* bixbyite In$_{2}$O$_{3}$ (#206), Mg-F pair (Mg$_{\mathrm{In}}$–F$_{\mathrm{i}}$), charge -1, spin 1/2, on the In site with 6 O at a mean 2.18 Å, about C1 symmetry, nucleus: In with 6 O at 2.12 to 2.25 Å, 3.52 Å from the atom with the most spin: DD-PBE0 on HSE06 geometries (remark: a lower, rearranged state exists; the isotropic part lacks core polarization) ¹¹⁵In isotropic hyperfine constant -14.2 MHz, ¹¹⁵In anisotropic HF coupling A$_{aniso}$ (A∥ = A$_{iso}$ + 2A_aniso) 0.42 MHz
* zinc-blende InP, N-O pair (N$_{\mathrm{P}}$–O$_{\mathrm{P}}$), charge 0, spin 1/2, about Cs symmetry, nucleus: In with 1 N at 2.23 Å and 3 P at 2.58 to 2.59 Å, 3.72 Å from the atom with the most spin: HSE06 (remark: the isotropic part lacks core polarization) ¹¹⁵In isotropic hyperfine constant 173 MHz, ¹¹⁵In anisotropic HF coupling A$_{aniso}$ (A∥ = A$_{iso}$ + 2A_aniso) 8.35 MHz